Within RPBE on rescaled r2SCAN geometries, a single F atom inserted into amorphous WSi2 (in one cell, at the most stable site, with nearby atoms Si 1.68, Si 2.22, W 2.81 Å away, without zero-point energy) (remark: not checked against measurements; a cell of the glass isn't fully settled; a learned potential made the glass) is found to have an E_sol (most stable site, per atom, vs. F2 gas) of -1.74 eV.
The etch step *TiF + *O + HF(g) + HF(g) → *TiF-F + *O-H + HF(g) (HF splitting its H-F bond over TiF and O, with a second HF as the proton's relay) on fluorine-terminated (110) face of rutile TiO2 with 5.2 bridging and 5.2 singly coordinated F per nm² (1.15 nm² cell) was studied in RPBE//r2SCAN+rVV10 (remark: not checked against measurements; a better way to the gas may need less; sensitive to the slab's thickness; the surface is metastable, as it has a lower form), where its largest cumulative energy rise from any state to a later one on the reaction and desorption pathway equals 1.44 eV.
Within r2SCAN+rVV10//rev-vdW-DF2, BHF on Ir(111) (remark: the same calculation in rev-vdW-DF2 missed its lab check) is found to have an E_form (ref. BH3(g), HF(g), H2(g)) of -2.60 eV.
the reaction Mo(N(CH3)2)* → Mo(CH3NCH2)* + H* on Si-terminated Mo5Si3(110) was studied in harmonic transition-state theory on RPBE//rev-vdW-DF2 (remark: the barrier may be too low, as DFT didn't follow the whole path), where its log10 of the forward rate coefficient in s⁻¹ at 200 °C equals 4.5, its log10 of the forward rate coefficient in s⁻¹ at 300 °C equals 5.9, its log10 of the forward rate coefficient in s⁻¹ at 400 °C equals 7.0 and its 300 °C reverse rate constant per site at unit coverages, log10(k/s⁻¹) equals 12.5.